| Compound | System | Method | Remark | Initial-state N 1s binding-energy shift (relative to the mean line inside the electrode) [eV] |
|---|---|---|---|---|
| TaN–monoclinic HfO<sub>2</sub>–TaN junction with all three layers (001)-oriented | model's only N atom bonded to four Ta and one Hf in the electrode in a stack | PBEsol on r2SCAN geometries | atoms' shifts narrowly missed their lab check; one small model of the interface; the stack has a lower, rebuilt form | -0.30 |